DFT results

YRuRhB2 (Fdd2) | PBE, from the Fermi surface | mean plasma frequency: 3.28 eV
CeReN3 (Pm-3m) | DFT (r2SCAN) | formation energy: -0.90 eV/atom
TiOsO3Cl2 (Pmmm), without spin polarization | DFT (r2SCAN) | volume: 16.5 Å³/atom
BaSiH (Cmcm) | DFT (r2SCAN) | formation energy: -0.46 eV/atom